Computed values

## tetragonal Ge2 Pd2 Sm1 (No. 139)
DFT (r2SCAN) results
lightness in the CIE L*a*b* color space: 72
colour parameter a*: 6
CIELAB b* (+ yellow, − blue): 7
colour coordinate C* (CIELAB): 10

## rhombohedral Ba5 La3 S8 (No. 166)
r²SCAN+rVV10 results
lightness in the CIE L*a*b* color space: 29
colour parameter a*: 8
CIELAB b* (+ yellow, − blue): -13
colour coordinate C* (CIELAB): 16

## CaY2Si6 (P6/mmm)
DFT (r2SCAN) results
lightness in the CIE L*a*b* color space: 86
colour parameter a*: 1
CIELAB b* (+ yellow, − blue): 5
colour coordinate C* (CIELAB): 5

## La4Bi2SbSe (P2/m)
r²SCAN+rVV10 results
lightness in the CIE L*a*b* color space: 66
colour parameter a*: -1
CIELAB b* (+ yellow, − blue): -2
colour coordinate C* (CIELAB): 2